First-principles data

monoclinic PtTeBr<sub>2</sub> (P2<sub>1</sub>/m); DFT (LDA); calculated minimum direct energy gap 1.358 eV
AuAlS2 (R-3m); DFT (LDA); calculated minimum direct energy gap 1.944 eV
trigonal InAl<sub>2</sub>BP<sub>4</sub> (P3m1); MS2; calculated minimum direct energy gap 0.677 eV
cubic Cs<sub>2</sub>RbScF<sub>6</sub> (Fm-3m), in the unit cell of Cs<sub>2</sub>RbAlF<sub>6</sub>; DFT (LDA); calculated minimum direct energy gap 7.120 eV